Calculated properties

Calculations on orthorhombic TaNb$_2$CN$_2$ [Immm] with rev-vdW-DF2 yield a density of states within about 0.2 eV of the Fermi level of 0.436 states/eV per atom. Calculations on a neutral Ti-on-Ta antisite in TiTaRe2 [Fm-3m] (32-atom cell) with revTPSS yield a density of states within about 0.4 eV of the Fermi level of 0.568 states/eV per atom.